Simulation summary

Formula  Space group  System  Functional  Result
A15 V₃Ir  -  Ir-site Rh, 1/8 substitution  PBEsol  electronic density of states near the Fermi level (within about 0.4 eV) 0.843 states/eV per atom
Al2 Cu5 V1  Pmmm  -  HSE06  electronic density of states near the Fermi level (within about 0.4 eV) 0.163 states/eV per atom; largest local spin magnetic moment μ_spin 2.349 Bohr magnetons